Simulation summary

Crystal & Space group & Case & Method & Remark & Result \\
\hline
α-cristobalite SiO2(101) with 4.9 single silanols per nm² & - & band of the Si-O stretch of OH bonded to Si (mixed with the motion of the slab's own bonds; the higher in wavenumber of 2 such; one mode per cell) at the reacting site after the step O-SiH2I* + H2O → O-SiH2(OH)* + HI (earlier: SiH2I2 binds at O-H and loses I as HI), 1.6 nm² cell & rev-vdW-DF2 & the product may have lower forms & mean bond length ⟨r⟩ of the stretching bonds 1.635 Å \\
bare Mo(110) & - & MoO2Cl2 adsorbed on a full inhibitor layer of butanal (bound by butanal → C4H7O* + ½ H2; 5.9 per nm²), 1.54 nm² cell & transition-state theory on rev-vdW-DF2//r²SCAN+rVV10 & not checked against measurements; it binds more strongly between the inhibitors; the adsorbed precursor is ionized, so this holds only at about one per cell; with estimated vibrations & Arrhenius activation energy of molecular desorption at 400 °C 0.47 eV; decadic logarithm of the molecular desorption rate constant in s⁻¹ at 250 °C 11.8; decadic logarithm of the molecular desorption rate constant in s⁻¹ at 400 °C 12.9 \\
amorphous InGaZnO4 & - & O atom (neighbours Zn at 2.06 Å (which has 4 O), In at 2.11 Å (5 O), In at 2.15 Å (5 O), In at 2.24 Å (6 O); 2.32 Å from the defect) at an O vacancy (charge +2; the missing O was bonded to 2 In, 1 Ga and 1 Zn; nearest metals In at 2.3 Å, In at 2.3 Å, Zn at 2.5 Å, Ga at 2.9 Å and Ga at 3.2 Å), 1 eV broadening, energy scale calibrated to ZnO's measured peak & LAK with a full core hole on r²SCAN geometries & such values missed their lab check; a learned potential made the glass & O K-edge onset energy (σ = 0.25 Mb) 531.82 eV; O K-edge XAS centroid (528–548 eV) 538.05 eV; 1st peak energy in O K-XANES (of 2 peaks) 533.1 eV; photon energy of O K-edge absorption peak 2 of 2 538.2 eV \\
amorphous Ga-Zn oxide (Ga:Zn = 1:2) & - & O atom (bonded to 3 Ga and 1 Zn at 1.88 to 2.10 Å), defect-free, quenched sample 2 & r²SCAN & such values missed their lab check; a learned potential made the glass & ¹⁷O C_Q 2.15 MHz; quadrupole asymmetry parameter η 0.66 \\
vacancy left by removing one Ru atom from the hcp Ru(10$\bar{1}$1) surface & - & most stable bulk-truncated termination & r²SCAN + transition-state theory with r²SCAN vibrations & this method missed its lab check on pure metals' adatoms; may include the magnetism of the slab's underside; uses lower magnetic states in which it wasn't relaxed & lg D$_{defect}$ (D in cm²/s, 300 °C, along [010]) -11.2; log10(δD_s / cm³ s⁻¹) at 100 °C along [010] -40.3; log10(δD_s / cm³ s⁻¹) at 300 °C along [010] -29.5; log10(δD_s / cm³ s⁻¹) at 400 °C along [010] -26.5 \\
amorphous HfO2 with 6.7 OH per nm² & - & etch step *Hf + *OH + HF(g) → *Hf-F + H2O(g) (HF turning OH into H2O), 1.19 nm² cell & ωB97M-V//r²SCAN+rVV10 & not checked against measurements; one patch of a glass that a learned potential made & binding energy of the reactant on the surface before reaction (negative if bound) -0.81 eV; minimum ΔE$_{rxn}$ over the sites sampled (separated reactants → separated products) -0.73 eV \\
the gas-phase dissociative ionization e⁻ + IrOCl → IrO + Cl⁺ + 2 e⁻ & - & - & r²SCAN-D4//ωB97X-D3(BJ) & not checked against measurements; a ground state's spin is unsure & thermochemical onset at 0 K 17.35 eV \\
cubic BAs & F$\bar{4}$3m & 1/2[1$\bar{1}$0](111) slip, shuffle-type slip, 10×10²⁰ e⁻/cm³ of free carriers & r²SCAN & - & Burgers vector magnitude of the slip 3.383 Å \\
amorphous oxide with a metal composition of In:Ga:Zn = 4:2:3 & - & O atom (neighbours Ga at 1.83 Å (which has 4 O), In at 2.19 Å (6 O), In at 2.24 Å (6 O), Zn at 2.33 Å (5 O)), quenched structure 3, no defects, broadening of 1 eV, energy axis shifted so the ZnO peak matches experiment & LAK with a full core hole on r²SCAN geometries & not checked against measurements; a learned potential made the glass & O K-edge absorption cross section at the 1st of 2 peaks 1.19 Mb; O K-edge absorption cross section at the 2nd of 2 peaks 0.84 Mb \\
second intermediate in the aqueous oxidation of the Si-H bond of Si(NH2)3-H (a cluster model of hydrogen-rich nitride or polysilazane) by H2O2 & - & 3 further explicit waters, etchant at 1 mol/L, multistep oxidation; at this point: adduct & ωB97M-V/SMD//B3LYP-D4 & - & Wiberg bond index (WBI) for the Si-H bond to the departing group 0.82; central Si atomic charge (IAO) 1.51 e; IAO partial charge of the leaving hydrogen atom -0.23 e; Wiberg bond index of the newly formed Si–O bond 0.72 \\
Cl–Si(100)(2×1) with one Si–Cl bond per dimer atom & - & Hf atom (in F4Hf; bonded to 4 F, and to Cl of the surface) of reacted HfF4 (turned into ClF4Hf (with Cl from the slab, on Si)), at a coverage of 0.85/nm² & r²SCAN ΔSCF on r²SCAN+rVV10 geometries & not checked against measurements; other products may be lower; less sure for a transition metal in a compound & Hf 4f7/2 initial-state shift vs. Hf bound to 4 F in HfF$_{4}$(g) -0.22 eV \\
amorphous oxide with a metal composition of In:Ga:Zn = 2:2:1 & - & O atom (bonded to 2 In and 1 Ga at 1.79 to 2.24 Å), quenched sample no. 3, free of defects & r²SCAN & such values missed their lab check; a learned potential made the glass & ¹⁷O C_Q 5.08 MHz; quadrupole asymmetry parameter η 0.32 \\
gas-phase NbF$_{5}$(CO) fragmentation yielding NbF$_{5}$ and CO & - & - & B2GP-PLYP-D3(BJ)//ωB97X-D3(BJ) & not checked against measurements & 0 K bond dissociation energy 0.36 eV \\
Al$_{2}$O$_{3}$ in non-crystalline form & - & one Ar atom, diffusion bottleneck of a single cell, in an Al5O5 ring, centered 1.87 Å from the closest atom of the guest-free glass, closest contact d(Ar–O) = 2.41 Å & r²SCAN+rVV10 & not checked against measurements; a learned potential made the glass; bonds of the glass change & permeation activation energy E$_{P}$ (maximum along the most favorable pathway through the glass, measured from the free gas) 5.11 eV; diffusion barrier (highest point on the lowest-barrier path through the glass, relative to the lowest-energy site) 4.35 eV; ΔZPE (permeation barrier) 0.04 eV \\
TiN(111), with a full layer of O in the places of the next N, and H on one O in three & - & C atom (in C6H16N, which has no bond to the surface; bonded to 2 H, N and C; one of 3 alike) of reacted NEt3 (turned into C6H16N (with H from the slab, with no bond to the surface)), coverage 1.08 per nm² & r²SCAN on r²SCAN+rVV10 geometries & an idealized termination; other products may be lower; the hole is probably overscreened in this small cell; a charge-transfer final state, so the main line may lie higher & q$_{Bader}$(C) with the core hole (hole charge included) -0.79 e; extra electrons in the adsorbate's Bader volumes with the core hole relative to the ground state (overestimate of charge transfer) 0.60 \\
NH$_{2}$/NH-terminated amorphous Si$_{3}$N$_{4}$ (4.3 NH$_{2}$/nm², 4.3 NH/nm²) & - & reaction N-H* + Mo(PhEt)2 → N-Mo(PhEt)(PhEt·H)* (Mo(PhEt)2 = bis(ethylbenzene)molybdenum), slab cell with a surface area of 1.16 nm² & ωB97M-V//r²SCAN+rVV10 & r2SCAN+rVV10 missed its lab check on barriers; a lower path may exist; crowded by its periodic images; its edge-sharing tetrahedra may be unusually reactive; one patch of a glass that a learned potential made; the slab has a lower form & reaction barrier from the adsorbed state 2.31 eV \\